First-principles data

RbGaCr2O8 (C2/m), K substituting for Rb, 1 in 4 / r2SCAN+rVV10 (remark: doubtful: it includes the strain energy of another functional's geometry) / substitution energy: 0.11 eV
BaCa4Zn (P4/mmm), neutral boron interstitial, cell size N_atoms = 24 / DFT (r2SCAN) / density of states within about 0.4 eV of the Fermi level: 1.038 states/eV per atom
CoPt2Ni3 (Cm), (010) slab, 6.6-Å-thick slab / DFT-PBEsol / surface energy: 2.47 J/m2
Rh15Ir2Pt19 (Cm), closely spaced impurity pair / r2SCAN+SOC / density of states within about 0.4 eV of the Fermi level: 1.426 states/eV per atom
BeZnS2 (Pna2_1), (100) slab, 15.5-Å-thick slab / DFT-PBEsol / ionization energy: 6.20 eV
In3GaPSb3 (R3m), (11-20) slab, 8.8-Å-thick slab / hybrid DFT (HSE06) / ionization energy: 5.06 eV
YLuBi2O8 (C2) / SevenNet-0 (machine-learned potential) / energy of formation: -2.04 eV/atom
Ba2SO (P-4m2) / BEEF-vdW / volume: 34.3 Å³/atom